Calculated properties

Task: estimate the HSE06 hybrid DFT result for C on Si's site with added H near the interface of nitrided SiO2 on 4H-SiC(11-20) (site 0.9 Å into 4H-SiC from slab interface 1) (remark: one site in one model; not checked against measurements).
Answer: energy gained by moving H from an interstitial site 6.8 Å into 4H-SiC to the bound site, E<sub>F</sub> at the conduction-band edge of 4H-SiC 2.32 eV